First-principles data

stannite Cu2HgGeS4 was studied in SevenNet-0 (machine-learned potential), where its formation energy equals -0.29 eV/atom.

Zr3ScN [Cmcm] was studied in PET-OMat-S (machine-learned potential), where its formation energy equals -0.73 eV/atom.

Bi2RuFeO6 [R3] was studied in RPBE, where its formation energy equals -0.93 eV/atom.

Within LDA, AuAg9In2 [P4/mmm] (remark: doubtful: it includes the strain energy of another functional's geometry) is found to have a formation energy of -0.05 eV/atom.

cesium magnesium triiodide [P6_3/mmc] was studied in GGA-PBE, where its formation energy equals -1.40 eV/atom.

Within GGA-PBE, Pb2TeS [P4/mmm] is found to have a formation energy of -0.21 eV/atom.

Re4S2Se3Te3 [P3m1] was studied in r²SCAN (remark: doubtful: it includes the strain energy of another functional's geometry), where its formation energy equals -0.03 eV/atom.

Within GGA-PBE, InGa3PSb3 [R3m] is found to have a formation energy of -0.15 eV/atom.

Within LDA, B2NAs [Imm2] (remark: doubtful: it includes the strain energy of another functional's geometry) is found to have a formation energy of 0.27 eV/atom.

Si2GeSn [P3m1] was studied in PET-MAD-S 1.6 (machine-learned potential), where its formation energy equals 0.15 eV/atom.

KNaFeF4 [Amm2] was studied in PW91 (remark: doubtful: it includes the strain energy of another functional's geometry), where its formation energy equals -2.64 eV/atom.

Within GGA-PBE, HfTa2Mo3C6 [Pm] (remark: doubtful: it includes the strain energy of another functional's geometry) is found to have a formation energy of -0.37 eV/atom.